Crystal	Case	Functional	Remark	Result
GaAlAs2 (P-4m2) containing 1.4×10²¹ Cd atoms/cm³ in place of 12.5% of the Al atoms	ordered alloy, periodic array of neutral dopants, at the undoped r2SCAN lattice, no spin-orbit coupling	HSE06 on r2SCAN geometries	not checked against measurements	distance of the Fermi level below the top of the valence band when as many holes are added to the undoped host's rigid bands 0.292 eV; Fermi-level DOS of the undoped crystal in the rigid-band approximation (RBA) at the same hole density p 7.4e+21 per eV per cm³
Ge-doped GaSb (F-43m, 6.25% of Sb sites substituted, 1.1×10²¹ cm⁻³)	periodic array of neutral dopants, at the undoped r2SCAN+rVV10 lattice, no spin-orbit coupling	LAK on r2SCAN geometries	not checked against measurements	Fermi energy measured down from the top of the valence band in the dopant-free host with as many holes and a uniform neutralizing background 0.387 eV
P-4m2 phase of InAlP2 with zinc substituted for 6.25% of its indium atoms (6.8×10²⁰ dopants per cm³)	ordered alloy, periodic array of neutral dopants, at the undoped r2SCAN lattice, no spin-orbit coupling	DFT (r2SCAN)	not checked against measurements	E_VBM − EF 0.203 eV; depth of the Fermi level below the CBM 2.116 eV
ZnSe (F-43m) with Na on 6.25% of the Zn sites (1.4×10²¹ cm⁻³)	periodic array of neutral dopants, at the undoped r2SCAN lattice, no spin-orbit coupling	TASK on r2SCAN geometries	not checked against measurements	Fermi energy measured down from the top of the valence band in the dopant-free host with as many holes and a uniform neutralizing background 0.226 eV
InSb (F-43m) with Sn on 3.12% of the Sb sites (4.5×10²⁰ cm⁻³)	periodic array of neutral dopants, at the undoped r2SCAN+rVV10 lattice, no spin-orbit coupling	HSE06 on r2SCAN geometries	not checked against measurements	E_VBM − EF 0.196 eV; depth of the Fermi level below the CBM 0.473 eV
Mg-doped AlSb (F-43m, 6.25% of Al sites substituted, 1.1×10²¹ cm⁻³)	periodic array of neutral dopants, at the undoped r2SCAN+rVV10 lattice, no spin-orbit coupling	LAK on r2SCAN geometries	not checked against measurements	Fermi energy measured down from the top of the valence band in the dopant-free host with as many holes and a uniform neutralizing background 0.280 eV
cubic BN (F-43m) containing 2.7×10²¹ cm⁻³ substitutional C on N sites (3.12% site fraction)	periodic array of neutral dopants, at the undoped r2SCAN lattice, site symmetry -43m, no spin-orbit coupling	LAK on r2SCAN geometries	not checked against measurements; another form is close in energy, and other methods may prefer it	E_VBM − EF 0.264 eV; depth of the Fermi level below the CBM 5.537 eV
P-4m2 phase of InAlP2 with magnesium substituted for 3.12% of its indium atoms (3.4×10²⁰ dopants per cm³)	ordered alloy, periodic array of neutral dopants, at the undoped r2SCAN lattice, no spin-orbit coupling	DFT (r2SCAN)	not checked against measurements	distance of the Fermi level below the top of the valence band when as many holes are added to the undoped host's rigid bands 0.151 eV; Fermi-level DOS of the undoped crystal in the rigid-band approximation (RBA) at the same hole density p 4.2e+21 per eV per cm³